NaBa2OsO6 (Fm-3m)
functional: r2SCAN meta-GGA
bulk modulus: 94 GPa